Task: estimate the r2SCAN result for tin substituting for antimony (site 4 of 5) in In2Ga4AsSb5 [Pm] (20% Sn substitution).
Answer: density of states within about 0.4 eV of the Fermi energy 0.147 states/eV per atom

Q: What does r2SCAN give for LuTaO4 [I41/amd]?
A: The ΔE_f is -3.40 eV/atom.

Task: estimate the r2SCAN result for C15 CaAl2 [Fd-3m].
Answer: density of states within about 0.4 eV of the Fermi energy 0.476 states/eV per atom

Q: What does HSE06 give for the (001) surface plane of NiNbO4 [P2/c] (7.5 Å thick film)?
A: The theoretical electronic band gap is 1.74 eV.

Task: estimate the PBE result for a neutral vacancy on the nitrogen sublattice (site 2 of 2) in TaMoN2 [P-3m1] (vs. pure elements, 32 atoms/cell).
Answer: defect formation enthalpy ΔH_f 2.31 eV

Q: What does PBEsol give for N substituting for O (site 1 of 3) in Mg4CoO5 [R-3m] (20% N)?
A: The unit-cell parameter a is 2.937 Å, the unit-cell edge length c is 36.03 Å, the average distance from the dopant site to its 6 nearest neighbors is 2.048 Å and the volumetric strain based on volume per atom is -3.018 %.

Task: estimate the PBEsol result for aluminum substituting for cobalt in CoGa2O4 [I4_1/amd] (1 in every 4 substituted) (remark: doubtful: the moment doesn't fit the electron count, so bands are partly filled on this k-mesh).
Answer: net spin magnetisation per cell 2.927 μ_B and largest on-site spin moment 2.337 μ_B

Task: estimate the RPBE result for the (001) surface plane of WMo6 [C2/m] (5.2 Å thick film).
Answer: density of states within about 0.2 eV of the Fermi energy 1.224 states/eV per atom

Task: estimate the LDA result for a (010)-oriented film of Ni2GeSi (~12 Å thick, indexed on the ordered crystal's axes, outermost Ge replaced by Ta).
Answer: WF 4.69 eV

Q: What does PBE give for TiNb2MoN4 [P-3m1]?
A: The density of states within about 0.4 eV of the Fermi energy is 0.381 states/eV per atom.

Task: estimate the HSE06 result for the (11-20) surface plane of Si2GeSn [R3m] (film thickness: 6.1 Å, termination: H).
Answer: E_vac − E_VBM 5.13 eV

Task: estimate the PBE result for the (100) surface plane of PtIrGeSi [Pmn2_1] (7.2 Å thick film) (remark: doubtful: it includes the strain energy of another functional's geometry).
Answer: E_surf 1.68 J m-2

In the lab, FeB (Pnma) shows a saturation moment per atom of 0.56 μB (extrapolated to 0 K).
Task: estimate the LDA result for beta-FeB [Pnma].
Answer: net magnetic moment μ 0.54 μB per atom

Q: What does WC give for a neutral chromium-on-lithium antisite in LiCrO2 [C2/m] (32-site supercell) (remark: doubtful: the moment doesn't fit the electron count, so bands are partly filled on this k-mesh)?
A: The net spin magnetisation per cell is 4.142 μ_B and the largest on-site spin moment is 3.546 μ_B.

Task: estimate the PBE result for a neutral vacancy on the silicon sublattice in β-Si3N4 (28-site supercell).
Answer: average outward displacement of the defect's nearest neighbors 0.130 Å and maximum host-atom displacement 0.188 Å

Task: estimate the PBEsol result for a neutral vacancy on the aluminum sublattice (site 1 of 4) in Al4HfZrC5 [R3m] (vs. pure elements, 33 atoms/cell) (remark: doubtful: it includes the strain energy of another functional's geometry).
Answer: defect formation enthalpy ΔH_f 6.35 eV

Task: estimate the PBE result for the (11-20) surface plane of In3Al2P5 [R3m] (8.1 Å thick film) (remark: doubtful: it includes the strain energy of another functional's geometry).
Answer: E_surf 0.65 J m-2

Q: What does rev-vdW-DF2 give for GeBiSb3Te7 [P3m1]?
A: The unit-cell parameter a is 4.325 Å and the unit-cell edge length c is 23.75 Å.

Q: What does PBEsol give for a neutral vacancy on the boron sublattice in BN [Cmc2_1] ((10-10) biaxial strain ε = -3%, 32-atom cell, N-rich limit)?
A: The defect formation enthalpy ΔH_f is 5.55 eV.

Q: What does PBEsol give for the (110) surface of ThPdSn [F-43m] (11.9 Å film)?
A: The WF is 3.52 eV.

Task: estimate the revPBE result for the (001) surface plane of rock-salt GeC (4.3 Å thick film) (remark: doubtful).
Answer: density of states within about 0.2 eV of the Fermi energy 0.549 states/eV per atom

Task: estimate the HSEsol result for In2Ga3AlN6 [P3m1].
Answer: theoretical maximum gap around the Fermi energy 1.546 eV and theoretical E_gap (HOMO-LUMO) 1.546 eV

Task: estimate the LDA result for a sheet of GeBi2Te4 [R-3m] (2 layers).
Answer: E_vac − E_CBM 4.53 eV

Q: What does LDA give for PbI2 [Cmce]?
A: The harmonic mean of the directional hole effective masses is 0.785 m_e.

Q: What does MACE-MPA-0+D3(BJ) (machine-learned potential) give for MgCdCl4 [P2/c] (remark: without LO-TO splitting)?
A: The highest phonon wavenumber at q = 0 (without LO–TO splitting) is 297 cm^-1.

Task: estimate the r2SCAN result for molybdenum substituting for tungsten in WB4 [Immm] (doped at 1 in 6, biaxially strained by +1.5% in the (001) plane).
Answer: density of states within about 0.4 eV of the Fermi energy 0.098 states/eV per atom

Task: estimate the r2SCAN result for a neutral vacancy on the carbon sublattice in Sn3C2Ge [I-4m2] (vs. pure elements, 30 atoms/cell) (remark: doubtful: it includes the strain energy of another functional's geometry).
Answer: defect formation enthalpy ΔH_f -1.30 eV

Q: What does PBEsol give for Sr3Zn6SbAs5 [P31m]?
A: The calculated density is 5.640 g cm⁻³, the mean NN distance is 2.641 Å, the unit-cell parameter a is 7.338 Å, the unit-cell edge length c is 7.270 Å, the average nearest-neighbor distance around Sb (CN = 4) is 2.679 Å and the average nearest-neighbor distance around As (CN = 4) is 2.545 Å.

Task: estimate the PBEsol result for In8AlGaAs10 [Pm].
Answer: ΔE_f -0.21 eV/atom

Q: What does PET-OMat-S (machine-learned potential) give for HfIrSi2 [Pmn21] (remark: without LO-TO splitting)?
A: The highest phonon wavenumber at q = 0 (without LO–TO splitting) is 371 cm^-1.

Task: estimate the PET-MAD-S 1.6 (machine-learned potential) result for W2SiGe3 [Amm2].
Answer: ΔE_f 0.04 eV/atom

Q: What does r2SCAN give for the (110) surface plane of CoNiSi4 [C2/m] (10.8 Å thick film)?
A: The WF is 5.09 eV.